| Compound | Space group | System | Method | Remark | Energy above the most favorable adatom position on the terrace [eV] |
|---|---|---|---|---|---|
| copper | Fm-3m | solute Bi on the (111) surface, unreconstructed, with the B step (close-packed, with a triangular microfacet), on the vicinal (332) surface with terraces 11.7 Å wide, one Bi per 7.6 Å of step, with Bi as an adatom on the terrace, in an fcc hollow | DFT-PBEsol | not checked against measurements; on a coarse k-mesh | 0.02 |